crystal; space group; functional; remark; result
rhombohedral Ga3ScO6; No. 146; MACE-MPA-0 (machine-learned potential); -; lowest zone-centre optic mode frequency (negative when imaginary) 148.0 cm⁻¹
trigonal MoSSe; No. 156; GFN1-xTB (tight binding); doubtful: it relaxed to a cell whose proportions differ from the given one's by over 8%; cell volume per atom 19.0 Å³ per atom